Relaxed structures from a DFT study of an O vacancy near the interface of amorphous SiO2 on β-Ga2O3(010)

They can include metastable forms and reference structures, such as a clean host or a free molecule. Learned potentials proposed many of the starting structures, and made any amorphous part.

A periodic cell (Ga64O175Si40), relaxed in r2SCAN:
279
Lattice="12.2476 0 0 -2.7362 11.2917 0 0 0 24.9266" pbc="T T T"
O 1.233 3.118 0.148
O 8.719 5.116 0.353
Ga 9.814 6.684 0.428
O 9.921 2.707 0.467
Ga 6.723 5.131 0.535
O 7.69 10.503 0.544
Ga 0.209 4.526 0.633
Ga 4.091 0.912 0.681
O 5.245 4.195 0.743
O 6.102 1.322 0.815
O 4.588 7.035 0.804
O 8.423 8.042 0.757
O 3.944 9.596 0.785
O 1.112 6.097 0.887
O 2.196 0.652 1.021
O 0.561 8.783 0.994
Ga 5.545 10.342 0.975
Ga -2.185 11.207 0.999
Ga 2.875 6.394 1.223
O -1.505 6.787 2.033
O -0.729 4.098 2.209
Ga 0.4 7.433 2.214
Ga 2.871 9.521 2.221
O -2.233 9.768 2.185
O -0.019 1.165 2.318
O 3.768 2.113 2.348
Ga 4.451 3.814 2.265
O 6.922 5.893 2.294
O 6.33 8.923 2.342
Ga 7.074 1.514 2.404
O 7.819 3.205 2.381
Ga 9.738 3.37 2.407
Ga 5.652 7.202 2.42
O 1.767 10.94 2.364
O 8.35 0.175 2.485
Ga 1.87 1.744 2.489
O 3.143 5.107 2.503
O 2.423 7.687 2.525
Ga 8.274 9.053 2.475
O 9.236 4.795 3.743
Ga 9.877 6.539 3.694
Ga -1.093 9.909 3.703
Ga 11.224 0.861 3.8
O 9.999 2.223 3.846
Ga 0.274 4.264 3.772
Ga 7.231 4.552 3.758
O 8.592 7.85 3.844
O 0.022 8.469 3.79
O 3.957 9.616 3.822
O 2.259 0.369 3.897
Ga 4.288 0.644 3.904
O 6.104 1.283 3.929
O 1.53 2.938 3.882
O 5.406 3.973 3.854
O 0.857 6.021 3.854
O 4.713 6.907 3.941
Ga 5.778 10.199 3.926
O 7.816 10.406 3.866
Ga 2.859 6.297 4.012
O 7.739 3.165 5.348
O -0.713 4.006 5.305
O -1.47 6.688 5.304
Ga 2.982 9.352 5.347
O -2.071 9.658 5.288
O 8.339 0.048 5.444
O -0.068 1.056 5.367
Ga 7.119 1.418 5.447
Ga 1.774 1.652 5.4
O 3.753 1.938 5.367
Ga 9.705 3.405 5.367
Ga 4.374 3.701 5.362
O 7.003 5.672 5.354
Ga 5.775 7.026 5.445
Ga 0.359 7.308 5.353
O 2.347 7.589 5.423
O 6.346 8.811 5.369
Ga 8.344 9.055 5.382
O 1.726 10.686 5.4
O 3.14 5.069 5.455
O 9.928 2.154 6.824
Ga 0.335 4.163 6.808
O 9.184 4.694 6.83
Ga 9.782 6.457 6.846
O 8.546 7.824 6.845
Ga -1.072 9.814 6.837
O 2.269 0.287 6.874
Ga 4.241 0.529 6.949
Ga 11.182 0.829 6.891
O 6.06 1.142 6.926
O 1.542 2.798 6.898
O 5.362 3.857 6.914
Ga 7.202 4.439 6.858
O 0.902 5.933 6.909
O 0.112 8.42 6.908
O 3.978 9.509 6.898
Ga 5.81 10.111 6.905
O 7.827 10.358 6.891
Ga 2.91 6.229 6.985
O 4.777 6.823 6.972
O 7.684 3.029 8.344
Ga 9.681 3.282 8.329
O -0.748 3.942 8.271
Ga 8.331 9.037 8.344
O 8.293 0.02 8.423
O -0.052 0.952 8.415
Ga 1.777 1.536 8.418
O 3.745 1.868 8.435
O 6.985 5.59 8.437
O -1.5 6.601 8.423
Ga 0.371 7.197 8.437
O 2.368 7.525 8.423
O 6.337 8.797 8.412
Ga 2.97 9.287 8.433
O -2.084 9.554 8.361
Ga 6.982 1.31 8.497
Ga 4.385 3.626 8.479
O 3.203 5.028 8.484
Ga 5.807 6.995 8.506
O 1.738 10.636 8.479
O 9.23 4.566 9.725
O 2.265 0.107 9.817
O 1.433 2.82 9.79
Ga 0.229 4.184 9.768
O 8.494 7.785 9.8
O 10.06 2.085 9.855
Ga 7.268 4.349 9.899
O 0.95 5.859 9.926
Ga 9.684 6.366 9.915
Ga -1.071 9.671 9.903
Ga 5.806 10.12 9.859
O 7.807 10.364 9.942
Ga 11.302 0.772 10.015
O 5.975 1.056 10.048
O 5.465 3.726 10.004
Ga 2.946 6.176 10.008
O 4.784 6.923 10.01
O -0.059 8.173 10.031
O 3.958 9.574 9.961
Ga 4.101 0.524 10.053
O 7.826 3.122 11.248
Ga 9.702 3.249 11.286
O 2.445 7.501 11.337
Ga 8.157 8.834 11.313
O 3.486 1.909 11.359
O -0.731 3.925 11.359
O -2.306 9.637 11.369
O 8.199 0.127 11.51
Ga 7.03 1.522 11.502
O 3.73 5.053 11.462
O 7.048 5.725 11.497
O 6.258 9.108 11.525
Ga 3.043 9.204 11.536
O 0.167 0.932 11.575
Ga 1.704 2.383 11.598
Ga 4.516 3.391 11.611
Ga 0.634 7.121 11.633
O 9.722 6.053 11.727
Ga 5.239 6.271 11.657
O 1.579 10.386 11.746
Si -2.19 10.871 12.44
Si 8.316 6.254 12.52
Si 5.54 10.158 12.588
O 5.75 2.02 12.722
Si 0.35 4.077 12.659
O 0.66 5.63 12.741
O 0.008 8.453 12.716
O 8.116 7.809 12.823
O 9.818 2.354 12.877
O 4.081 9.649 12.954
Si 0.545 9.924 12.983
O -0.68 11.028 12.96
O 4.929 6.721 13.367
O 8.998 10.523 13.586
O 4.875 4.067 13.665
O 6.399 10.624 13.845
O 8.335 5.361 13.861
O -0.243 3.347 13.979
Si 5.784 2.768 14.164
Si 10.589 2.579 14.258
Si 4.56 5.559 14.4
O 1.17 9.956 14.478
O 7.266 3.116 14.62
Si 7.793 10.89 14.617
O 3.02 5.48 14.907
O 10.755 1.145 15.016
Si 8.352 4.254 15.031
O 9.77 3.555 15.249
O 5.038 1.97 15.329
O 5.618 5.579 15.604
O 1.318 7.483 15.631
Si 1.329 9.109 15.847
O 7.748 9.919 15.895
Si 2.317 6.291 16.134
O 7.956 4.893 16.453
O 7.294 7.399 16.519
O 5.26 9.071 16.519
O 2.755 9.518 16.488
Si 6.734 5.91 16.719
O 3.587 7.037 16.824
Si 6.842 8.919 16.784
Si 4.652 2.106 16.894
O 0.219 9.535 16.95
O 3.139 1.564 17.017
O 1.591 5.248 17.163
Si 3.877 8.593 17.18
O 4.729 3.657 17.371
O 5.635 1.262 17.869
O 6.153 5.651 18.213
O 0.85 1.961 18.298
O 6.99 9.207 18.348
Si 2.37 1.46 18.436
O 10.567 2.289 18.414
O 8.786 11.094 18.422
O 8.012 2.062 18.54
Si 0.046 9.737 18.55
Si 5.28 4.392 18.729
Si 1.078 5.5 18.703
O -0.531 5.424 18.817
O 3.759 8.633 18.803
Si 11.76 1.33 18.914
O -0.411 11.23 18.921
O 1.593 7.005 18.96
O -1.108 8.718 19.013
Si 6.528 1.78 19.13
Si 9.276 2.76 19.262
Si 7.873 10.091 19.33
O 9.36 4.365 19.412
O 1.394 9.504 19.418
O 3.145 2.393 19.495
O 6.064 3.269 19.594
Si 2.393 8.243 19.603
O 4.098 4.865 19.715
O 1.609 4.484 19.861
Si 10.538 5.351 19.926
O 9.827 6.771 20.12
Si 10.169 8.331 20.227
O 8.784 9.119 20.209
Si 3.01 3.796 20.308
O 6.936 10.923 20.345
O 6.418 0.738 20.352
O 11.699 1.248 20.552
O 9.296 2.186 20.777
O 2.667 7.836 21.126
Si 10.21 0.918 21.2
O -1.035 4.962 21.366
O -1.392 8.709 21.64
Si 5.739 0.401 21.796
O 4.226 0.952 21.808
O 3.247 3.432 21.865
O 3.208 10.125 22.126
Si 2.851 8.604 22.532
O 10.111 0.638 22.738
Si 3.437 2.029 22.759
Si 11.084 4.271 22.805
O 6.548 1.212 22.935
O -0.224 2.96 22.863
O 1.907 1.482 22.956
O 9.517 3.836 22.97
Si -1.888 8.743 23.163
O 4.081 7.781 23.253
O 8.807 9.311 23.338
O 1.504 8.454 23.419
O 10.316 7.266 23.758
Si 0.769 2.143 23.854
O -0.889 9.703 24.001
O 6.38 6.31 24.059
O 4.076 2.213 24.2
O -0.919 5.032 24.229
Si 5.286 7.459 24.249
O 6.219 8.847 24.343
Si 7.009 1.538 24.406
O 7.489 3.111 24.393
O -0.146 0.915 24.502
Ga 10.203 0.944 24.486
Si 8.987 3.707 24.466
Si 0.699 9.446 24.474
O 1.525 10.793 24.454
Si 7.823 9.102 24.579
O 8.333 0.606 24.754

A periodic cell (Ga64O175Si40), relaxed in r2SCAN:
279
Lattice="12.2476 0 0 -2.7362 11.2917 0 0 0 24.9266" pbc="T T T"
O 1.226 3.099 0.138
O 9.947 2.727 0.446
O 8.76 5.132 0.361
Ga 6.738 5.106 0.547
Ga 9.794 6.732 0.477
O 7.647 10.505 0.532
Ga 0.227 4.541 0.59
Ga 4.118 0.927 0.679
O 6.113 1.357 0.83
O 5.253 4.191 0.785
O 4.607 7.044 0.807
O 8.41 8.065 0.773
O 3.979 9.624 0.791
O 1.129 6.106 0.889
O 2.222 0.665 1.009
O 0.539 8.8 1.001
Ga 5.574 10.378 0.989
Ga -2.151 11.209 0.991
Ga 2.891 6.41 1.223
O -1.497 6.819 2.057
O -0.72 4.135 2.177
Ga 0.418 7.451 2.225
Ga 2.9 9.549 2.223
O -2.226 9.788 2.187
O -0.001 1.182 2.295
Ga 4.462 3.837 2.315
O 6.941 5.906 2.296
Ga 7.094 1.544 2.413
Ga 1.88 1.784 2.447
O 3.782 2.132 2.36
O 7.833 3.236 2.38
Ga 9.751 3.408 2.389
Ga 5.672 7.217 2.419
O 6.337 8.946 2.358
O 1.788 10.963 2.364
O 8.366 0.204 2.504
O 3.157 5.136 2.517
O 2.442 7.717 2.514
Ga 8.274 9.085 2.482
Ga 0.281 4.313 3.741
O 9.251 4.824 3.743
Ga 9.881 6.572 3.705
Ga -1.078 9.945 3.705
Ga 11.239 0.895 3.776
O 10.018 2.26 3.828
O 1.536 2.981 3.835
Ga 7.242 4.579 3.772
O 0.867 6.067 3.841
O 0.047 8.516 3.793
O 3.963 9.648 3.833
O 2.276 0.411 3.884
Ga 4.304 0.683 3.895
O 6.118 1.317 3.935
O 5.417 4.001 3.902
O 4.734 6.935 3.945
O 8.601 7.888 3.852
Ga 5.782 10.224 3.941
O 7.828 10.442 3.869
Ga 2.878 6.335 4.015
O -0.041 1.097 5.339
Ga 1.792 1.711 5.332
O -0.695 4.048 5.281
O -1.457 6.736 5.3
O -2.051 9.715 5.296
O 3.77 1.984 5.384
O 7.755 3.198 5.353
Ga 9.722 3.442 5.35
Ga 4.401 3.75 5.436
O 7.027 5.709 5.358
Ga 0.371 7.361 5.354
O 2.358 7.628 5.418
O 6.347 8.844 5.377
Ga 8.356 9.105 5.379
Ga 2.98 9.392 5.355
O 1.736 10.739 5.41
O 8.343 0.074 5.459
Ga 7.134 1.452 5.452
O 3.149 5.106 5.457
Ga 5.786 7.055 5.46
O 9.97 2.19 6.808
O 1.561 2.889 6.813
Ga 0.331 4.246 6.789
O 9.235 4.717 6.818
Ga 9.77 6.496 6.824
O 8.567 7.882 6.829
Ga -1.056 9.871 6.848
O 2.297 0.354 6.891
Ga 11.203 0.85 6.855
O 6.083 1.199 6.942
Ga 7.222 4.485 6.873
O 0.898 6 6.884
O 0.131 8.483 6.911
O 3.958 9.55 6.915
Ga 5.804 10.122 6.918
O 7.834 10.392 6.883
Ga 4.273 0.596 6.951
O 5.373 3.91 6.998
Ga 2.924 6.257 6.988
O 4.786 6.843 6.984
Ga 1.792 1.69 8.26
O 7.75 3.077 8.335
Ga 9.752 3.324 8.309
O -0.66 3.939 8.296
Ga 8.324 9.062 8.338
O 8.304 0.041 8.429
O -0.002 0.972 8.374
O 7.125 5.68 8.391
O -1.493 6.63 8.38
Ga 0.357 7.219 8.423
O 2.345 7.567 8.429
O 6.32 8.804 8.411
Ga 2.947 9.332 8.45
O -2.069 9.615 8.374
Ga 7.04 1.37 8.499
O 3.75 1.957 8.508
O 3.121 5.044 8.466
Ga 5.821 6.982 8.537
O 1.737 10.717 8.509
Ga 4.425 3.75 8.637
O 10.115 2.099 9.822
O 1.422 2.722 9.812
Ga 0.292 4.161 9.828
O 9.36 4.553 9.754
O 8.523 7.794 9.76
Ga 11.264 0.731 9.924
Ga 7.39 4.364 9.885
O 0.882 5.882 9.93
Ga 9.728 6.384 9.889
Ga -1.107 9.651 9.937
Ga 5.788 10.136 9.868
O 7.814 10.348 9.873
O 2.294 0.114 9.953
O 6.009 1.204 10.032
Ga 2.88 6.257 9.991
O 4.772 6.822 10.018
O -0.078 8.189 10.025
O 3.942 9.584 9.973
Ga 4.217 0.635 10.06
O 5.548 4.085 10.064
Ga 1.773 1.488 11.157
O 7.895 3.092 11.239
Ga 9.768 3.196 11.297
O 3.421 4.953 11.293
O 2.368 7.542 11.336
Ga 8.107 8.743 11.299
O -0.548 3.783 11.446
Ga 5.255 5.597 11.358
O 7.228 5.698 11.377
O 9.899 9.565 11.39
O 8.156 0.129 11.489
O 3.481 1.929 11.531
O 6.291 9.158 11.509
O 0.069 0.81 11.599
Ga 6.99 1.572 11.579
Ga 0.565 7.167 11.644
Ga 3.068 9.191 11.572
O 9.853 6.151 11.695
O 1.613 10.412 11.768
Ga 2.901 3.583 12.352
Si 8.4 6.23 12.461
Si -2.256 10.742 12.503
Si 5.547 10.18 12.581
O -0.04 8.529 12.706
Si 0.411 4.153 12.783
O 0.52 5.734 12.818
O 8.127 7.764 12.824
O 9.909 2.267 12.853
O -0.717 11.066 12.88
O 5.868 1.516 12.961
O 4.133 9.57 12.98
Si 0.557 9.973 12.974
O 5.055 6.206 13.085
O 4.506 3.728 13.736
O 9.019 10.415 13.698
O 8.491 5.304 13.77
O 6.419 10.65 13.833
O -0.233 3.348 14.038
Si 5.673 2.548 14.142
Si 10.6 2.536 14.267
Si 4.525 5.349 14.304
O 7.066 3.266 14.478
O 1.098 10.014 14.498
Si 7.78 10.861 14.666
O 2.979 5.541 14.801
Si 8.283 4.222 14.94
O 10.816 1.11 15.03
O 9.642 3.417 15.218
O 5.101 1.8 15.437
O 5.515 5.45 15.552
O 1.3 7.521 15.597
Si 1.28 9.141 15.852
O 7.701 9.903 15.944
Si 2.321 6.335 16.069
O 7.914 4.907 16.351
O 7.102 7.37 16.408
O 2.697 9.556 16.505
Si 6.641 5.852 16.636
O 5.213 9.192 16.588
O 3.59 7.086 16.756
Si 6.779 8.891 16.801
O 3.122 1.48 17.05
Si 4.647 2.002 16.956
O 0.164 9.524 16.964
O 1.611 5.282 17.108
Si 3.832 8.636 17.182
O 4.713 3.563 17.397
O 5.59 1.173 17.98
O 6.122 5.589 18.154
O 0.82 1.902 18.291
O 10.542 2.191 18.386
O 7.032 9.061 18.371
O 8.777 11.003 18.429
Si 2.339 1.406 18.46
O 7.986 2.025 18.528
Si 0.004 9.703 18.57
Si 5.274 4.336 18.724
Si 1.083 5.488 18.653
O -0.529 5.403 18.756
O 3.722 8.624 18.803
Si 11.74 1.247 18.902
O 1.586 6.985 18.963
O -1.135 8.663 19.023
O -0.466 11.184 18.971
Si 6.527 1.743 19.175
Si 9.269 2.701 19.236
Si 7.87 10.002 19.346
O 9.381 4.306 19.365
O 1.357 9.479 19.43
O 3.11 2.347 19.513
O 6.068 3.241 19.619
Si 2.366 8.229 19.612
O 4.093 4.825 19.705
O 1.604 4.457 19.803
Si 10.553 5.297 19.879
O 9.831 6.705 20.127
Si 2.992 3.768 20.292
Si 10.162 8.267 20.25
O 8.78 9.062 20.263
O 6.918 10.856 20.333
O 6.47 0.716 20.411
O 11.678 1.18 20.54
O 9.285 2.133 20.756
O 2.655 7.838 21.137
Si 10.188 0.858 21.186
O -1 4.878 21.3
O -1.381 8.643 21.656
Si 5.76 0.39 21.836
O 4.247 0.946 21.818
O 3.223 3.42 21.857
O 3.232 10.115 22.172
Si 2.862 8.59 22.549
O 10.091 0.588 22.728
Si 3.444 2.024 22.756
O -0.235 2.89 22.838
Si 11.112 4.228 22.757
O 9.531 3.84 22.95
O 6.552 1.228 22.966
O 1.923 1.454 22.96
Si -1.866 8.735 23.18
O 4.084 7.742 23.255
O 1.52 8.448 23.445
O 8.83 9.308 23.353
Si 0.774 2.114 23.844
O 10.351 7.277 23.819
O -0.866 9.723 23.983
O -0.843 5.022 24.14
O 6.389 6.274 24.065
O 4.085 2.224 24.195
Si 5.303 7.433 24.241
O 6.231 8.818 24.301
Si 7.022 1.578 24.425
O 7.503 3.156 24.403
O -0.14 0.882 24.493
Ga 10.21 0.954 24.466
Si 9.016 3.734 24.452
Si 0.712 9.454 24.481
O 1.549 10.796 24.466
Si 7.816 9.105 24.569
O 8.345 0.654 24.775

A periodic cell (Ga64O175Si40, charge +1, net moment 1 μB), relaxed in r2SCAN:
279
Lattice="12.2476 0 0 -2.7362 11.2917 0 0 0 24.9266" pbc="T T T"
O 1.224 3.126 0.195
O 8.72 5.133 0.333
Ga 9.847 6.68 0.328
O 9.921 2.728 0.474
Ga 6.732 5.166 0.511
Ga 0.21 4.551 0.65
O 7.692 10.512 0.554
Ga 4.095 0.933 0.672
O 8.451 8.06 0.724
O 6.097 1.348 0.804
O 5.273 4.212 0.756
O 4.604 7.056 0.786
O 3.94 9.615 0.769
O 1.136 6.115 0.879
O 2.208 0.675 1.041
O 0.691 8.829 0.986
Ga 5.542 10.356 0.96
Ga -2.176 11.24 1.002
Ga 2.902 6.402 1.214
O -1.47 6.829 1.938
O -0.726 4.138 2.234
Ga 0.435 7.465 2.174
Ga 2.841 9.535 2.184
O -2.214 9.797 2.175
O -0.002 1.198 2.332
Ga 4.479 3.837 2.277
O 6.937 5.927 2.281
O 6.334 8.951 2.333
Ga 7.075 1.533 2.385
O 3.776 2.148 2.377
O 7.83 3.22 2.39
Ga 9.746 3.382 2.403
Ga 5.66 7.231 2.405
Ga 8.28 9.091 2.43
O 1.779 10.985 2.355
O 8.355 0.2 2.47
Ga 1.876 1.794 2.488
O 3.174 5.128 2.508
O 2.459 7.691 2.528
Ga 9.867 6.574 3.551
Ga 7.253 4.596 3.729
O 9.241 4.833 3.718
O 0.08 8.533 3.74
Ga -1.064 9.955 3.677
Ga 11.245 0.889 3.811
Ga 0.275 4.306 3.8
O 8.597 7.885 3.804
O 3.951 9.648 3.8
O 2.278 0.418 3.915
Ga 4.295 0.693 3.89
O 6.109 1.328 3.923
O 10.021 2.256 3.862
O 1.533 2.98 3.9
O 5.437 4.015 3.873
O 0.895 6.05 3.854
O 4.746 6.933 3.946
Ga 5.772 10.226 3.899
O 7.828 10.438 3.853
Ga 2.892 6.325 4.005
O -1.426 6.735 5.128
O -0.708 4.055 5.345
Ga 0.397 7.367 5.284
Ga 8.351 9.118 5.337
Ga 2.993 9.395 5.332
O -2.051 9.696 5.259
O 8.346 0.081 5.422
O -0.046 1.103 5.38
Ga 7.126 1.446 5.432
Ga 1.794 1.712 5.408
O 3.777 1.997 5.401
O 7.771 3.188 5.369
Ga 9.728 3.42 5.377
Ga 4.418 3.754 5.385
O 7.05 5.71 5.362
Ga 5.811 7.061 5.443
O 2.376 7.623 5.429
O 6.354 8.852 5.359
O 1.742 10.737 5.404
O 3.176 5.114 5.474
Ga 9.802 6.535 6.597
Ga 7.261 4.455 6.834
O 9.21 4.755 6.836
O 8.558 7.889 6.812
Ga -1.056 9.863 6.805
O 2.288 0.335 6.902
Ga 4.263 0.581 6.943
Ga 11.213 0.88 6.903
O 6.08 1.208 6.932
O 9.953 2.205 6.863
O 1.548 2.848 6.928
Ga 0.325 4.205 6.861
O 0.902 5.971 6.912
O 0.1 8.442 6.853
O 3.987 9.54 6.89
Ga 5.816 10.15 6.877
O 7.842 10.421 6.863
O 5.414 3.949 6.957
Ga 2.93 6.28 6.984
O 4.844 6.822 6.995
O -1.597 6.633 8.238
Ga 8.335 9.168 8.331
O -2.074 9.648 8.338
O 8.309 0.05 8.395
O -0.04 1.032 8.448
Ga 1.797 1.602 8.43
O 3.772 1.915 8.444
O 7.701 3.093 8.377
Ga 9.736 3.299 8.386
O -0.715 3.972 8.363
Ga 0.317 7.203 8.365
O 2.394 7.564 8.419
O 6.355 8.84 8.385
Ga 3.001 9.325 8.439
Ga 7.023 1.344 8.494
Ga 4.377 3.678 8.478
O 3.204 5.08 8.494
O 7.232 5.728 8.519
Ga 5.873 7.047 8.507
O 1.76 10.675 8.492
Ga 9.127 6.272 9.2
O 9.222 4.587 9.847
O 8.505 7.849 9.775
Ga 5.86 10.163 9.844
O 2.277 0.203 9.915
O 9.988 2.07 9.866
O 1.513 2.854 9.878
Ga 0.294 4.213 9.866
O 0.931 5.925 9.907
O -0.053 8.268 9.892
Ga -1.082 9.753 9.885
O 7.794 10.387 9.863
Ga 4.179 0.555 10.047
Ga 11.256 0.776 10.005
O 6.038 1.079 10.046
O 5.43 3.842 10.03
Ga 7.263 4.233 9.977
Ga 2.932 6.278 9.988
O 4.871 6.932 10.022
O 4.027 9.565 9.966
O 7.769 3.004 11.306
O -0.718 3.795 11.345
O 2.399 7.589 11.313
O 3.657 1.917 11.368
Ga 9.638 3.119 11.377
Ga 8.304 8.637 11.425
O -2.322 9.651 11.357
O 8.266 0.006 11.483
O 3.653 5.203 11.474
Ga 0.552 7.325 11.479
O 0.058 0.897 11.592
Ga 7.017 1.376 11.597
Ga 1.765 2.05 11.569
Ga 4.36 3.55 11.591
O 7.146 5.614 11.558
Ga 3.095 9.251 11.555
Ga 5.311 6.279 11.656
O 6.5 9.009 11.697
O 1.666 10.486 11.751
O 9.744 5.01 12.451
Si -2.225 10.859 12.46
O 0.069 5.985 12.631
O -0.059 8.665 12.559
Si 5.666 10.089 12.63
Si -0.848 4.726 12.704
Si 8.345 5.875 12.733
O 8.681 7.425 12.711
O 9.762 2.153 12.926
O 4.21 9.53 12.946
Si 0.563 10.062 12.944
O -0.693 11.159 12.894
O 5.89 1.548 12.979
O 5.059 6.598 13.393
O 4.911 3.911 13.522
O 9.025 10.436 13.635
O -0.619 3.687 13.932
O 6.437 10.677 13.894
Si 5.705 2.546 14.201
O 7.915 5.281 14.153
Si 10.472 2.562 14.305
Si 4.573 5.417 14.363
O 1.134 9.992 14.452
Si 7.839 10.891 14.674
O 3.013 5.433 14.824
O 7.093 2.942 14.868
O 10.886 1.154 15.034
O 4.748 1.992 15.346
O 9.56 3.407 15.339
Si 8.131 4.105 15.261
O 1.321 7.484 15.537
O 5.542 5.371 15.63
Si 1.303 9.109 15.807
O 7.757 9.876 15.918
Si 2.313 6.28 16.053
O 2.728 9.52 16.441
O 7.146 7.332 16.456
O 5.239 9.124 16.508
O 7.816 4.79 16.679
O 3.588 7.043 16.718
Si 6.595 5.854 16.768
Si 6.808 8.877 16.782
Si 4.504 2.121 16.935
O 0.191 9.512 16.917
O 3.027 1.513 17.093
O 1.558 5.271 17.102
Si 3.854 8.596 17.128
O 4.543 3.662 17.443
O 5.574 1.309 17.845
O 5.95 5.704 18.244
O 0.771 1.927 18.346
O 10.496 2.292 18.43
O 6.99 9.105 18.351
O 8.675 11.085 18.41
Si 2.279 1.409 18.513
O 7.947 2.113 18.535
Si 0.012 9.7 18.524
Si 1.037 5.49 18.654
O 3.736 8.604 18.747
Si 5.143 4.405 18.774
O -0.577 5.445 18.788
Si 11.668 1.309 18.928
O 1.59 6.974 18.942
O -1.127 8.654 18.97
O -0.494 11.164 18.956
Si 6.462 1.82 19.111
Si 9.214 2.765 19.291
Si 7.819 10.049 19.334
O 1.373 9.48 19.372
O 9.343 4.364 19.484
O 3.055 2.341 19.574
O 5.988 3.298 19.595
Si 2.379 8.226 19.566
O 1.521 4.441 19.805
O 3.991 4.854 19.797
Si 10.533 5.359 19.943
O 9.821 6.774 20.178
Si 10.166 8.336 20.219
O 8.782 9.125 20.206
O 6.365 0.767 20.327
Si 2.899 3.769 20.341
O 6.867 10.858 20.359
O 11.613 1.211 20.563
O 9.205 2.133 20.785
O 2.678 7.849 21.093
Si 10.128 0.87 21.204
O -1.002 4.976 21.371
O -1.373 8.787 21.605
Si 5.718 0.427 21.781
O 4.207 0.986 21.824
O 3.128 3.438 21.908
O 3.199 10.149 22.095
Si 2.862 8.624 22.493
O 10.076 0.613 22.75
Si 3.405 2.041 22.784
Si 11.101 4.301 22.813
O 6.543 1.225 22.921
O -0.197 3 22.891
O 1.895 1.451 23.016
O 9.54 3.842 22.97
Si -1.881 8.775 23.124
O 4.092 7.81 23.228
O 8.825 9.367 23.328
O 1.516 8.476 23.384
O 10.276 7.268 23.643
Si 0.767 2.16 23.886
O 6.385 6.331 24.034
O -0.875 9.668 24.027
O 4.061 2.253 24.216
Si 5.295 7.485 24.223
O -0.928 5.071 24.25
O 6.231 8.87 24.33
Si 7.004 1.554 24.39
O 7.492 3.124 24.378
Si 0.733 9.469 24.443
O 1.521 10.837 24.415
O -0.164 0.939 24.522
Ga 10.193 0.955 24.488
Si 8.988 3.717 24.458
Si 7.838 9.126 24.559
O 8.326 0.626 24.757
